Calculated properties

- gas-phase dissociative ionization e⁻ + PCl2(NEt2) → PCl2 + NEt2⁺ (rearranged) + 2 e⁻: B2GP-PLYP-D3(BJ)//ωB97X-D3(BJ) (remark: not checked against measurements) Eth (thermochemical, 0 K) 8.16 eV
- gas-phase ion-pair process e⁻ + Al(NCO)2 → Al(NCO)⁺ + NCO⁻ + e⁻: CCSD(T)//ωB97X-D3(BJ) (remark: not checked against measurements) Eth (thermochemical, 0 K) 8.76 eV
- gas-phase EI fragmentation pathway MoCl2(CO)2 + e⁻ → MoCl(CO)2 + Cl⁺ + 2e⁻: PBE0-D3(BJ)//ωB97X-D3(BJ) (remark: not checked against measurements; a ground state's spin is unsure) Eth (thermochemical, 0 K) 16.99 eV
- gas-phase EI fragmentation pathway SnOI2 + e⁻ → SnI2 + O⁺ + 2e⁻: r2SCAN-D4//ωB97X-D3(BJ) (remark: not checked against measurements) Eth (thermochemical, 0 K) 16.40 eV
- CF3OCF2⁻ + F dissociation channel of electron attachment to an isolated CF3OCF3 molecule, parent molecule: bis(trifluoromethyl) ether: PBE0-D3(BJ)//ωB97X-D3(BJ) (remark: not checked against measurements) Eth (thermochemical, 0 K) 3.25 eV
- gas-phase dipolar dissociation e⁻ + MnCl → Mn⁺ + Cl⁻ + e⁻: ωB97M-V//ωB97X-D3(BJ) (remark: not checked against measurements) Eth (thermochemical, 0 K) 7.31 eV
- gas-phase ion-pair formation e⁻ + InMe2(iBu) → InMe2⁻ + iBu⁺ (rearranged) + e⁻: r2SCAN-D4//ωB97X-D3(BJ) (remark: not checked against measurements) Eth (thermochemical, 0 K) 7.58 eV
- gas-phase dissociative ionization e⁻ + IrCp(py) → Ir(py) + Cp⁺ + 2 e⁻, py: pyridine: ωB97M-V//ωB97X-D3(BJ) (remark: not checked against measurements) Eth (thermochemical, 0 K) 13.42 eV